## beta-Ga2O3 (C2/m) containing 3.2×10²¹ tungsten atoms per cubic centimeter in place of 8.33% of its gallium atoms, periodic supercell, dopant charge state q = 0, site next to 6 O, undoped r2SCAN cell parameters, site point group m, SOC not included
TASK on r²SCAN geometries results
remark: the same calculation in HSE06 missed its lab check; other states lie between the host-like edges
computed change in the gap between the host-like VBM and CBM on doping: 0.289 eV

## Si3Ge (P-4m2) with B on 2.08% of the Si sites (7.5×10²⁰ cm⁻³), ordered alloy, periodic array of neutral dopants, site beside 4 Si, at the undoped r2SCAN lattice, site symmetry -42m, no spin-orbit coupling
TASK on r²SCAN geometries results
remark: the same calculation in HSE06 missed its lab check; another form is close in energy, and other methods may prefer it
computed change in the gap between the host-like VBM and CBM on doping: -0.055 eV

## Pb-doped Ge (Fd-3m, 6.8×10²⁰ cm⁻³, 1.56 at.% substitutional Pb), periodically doped with neutral impurities, r2SCAN cell parameters from before doping, excluding SOC, CB edge read at the L point
LAK on r²SCAN geometries results
remark: the same calculation in HSE06 missed its lab check
computed change in the gap between the host-like VBM and CBM on doping: -0.047 eV

## Hf-doped InGaZnO4 (R3m, 6.25% of Zn sites, 7.7×10²⁰ cm⁻³), Ga and Zn on separate crystal planes, periodically arranged neutral dopants, cell fixed to the undoped r2SCAN one, spin-orbit interaction omitted
LAK on r²SCAN geometries results
remark: the same calculation in HSE06 missed its lab check
computed change in the gap between the host-like VBM and CBM on doping: 0.048 eV